With GGA-PBEsol, we obtain for In2AuPtTi2 (P-6m2) a heat of formation of -0.4 eV atom⁻¹.
Calculations on Al2CS (P-4m2) with r2SCAN meta-GGA yield a heat of formation of -0.7 eV atom⁻¹.
Calculations on ZrS (Cmcm) with GGA-PBEsol yield a heat of formation of -1.8 eV atom⁻¹.
Calculations on AuNaF2 (P6_3/mmc) with r2SCAN meta-GGA yield a heat of formation of -1.7 eV atom⁻¹.